With optB88-vdW//rev-vdW-DF2, we obtain for the dissociation of adsorbed CH3OH to adsorbed CH3 and OH on the Mo(110) surface with PF3 preadsorbed at a coverage of 3.6 nm⁻² (cell cross-section 1.12 nm^2) (remark: not checked against measurements) a reaction energy with each species adsorbed separately of -1.79 eV.
Calculations on the reactant complex of the gas-phase ligand exchange Sb(N(CH3)2)3 + Al(CH3)3 → Sb(N(CH3)2)2(CH3) + Al(N(CH3)2)(CH3)2 (singlet state) with PW6B95-D3(BJ)//ωB97X-D3(BJ) (remark: not checked against measurements) yield an enthalpy change from the free reactants at 298 K of -108.1 kJ mol⁻¹.
Calculations on Si-site Ag (Ag_Si) in 3C-carborundum (3C polytype, charge -1, spin 1, about C3v symmetry, nucleus: Ag with 4 C at 2.12 to 2.15 Å, part of the defect, 2.15 Å from the atom with the most spin) with DD-PBE0 on HSE06 geometries (remark: transition-metal guests' couplings missed their lab check; the orbital term is left out, and may be large) yield a (A∥ − A_iso)/2 for ¹⁰⁷Ag of 10.5 MHz.
With r²SCAN, we obtain for NbN (niobium mononitride) in Fm-3m (uniaxial deformation normal to the (111) planes, Poisson effect suppressed) (remark: in r2SCAN the structure is unstable, or nearly so, even before it's strained) a stored elastic energy at 18% elongation of 340.1 meV per atom, a stored elastic energy at 21% elongation of 441.9 meV per atom, a stored elastic energy at 24% elongation of 554.6 meV per atom, a stored elastic energy at 27% elongation of 678.1 meV per atom, a stored elastic energy at 30% elongation of 811.7 meV per atom and a stored elastic energy at 33% elongation of 954.6 meV per atom.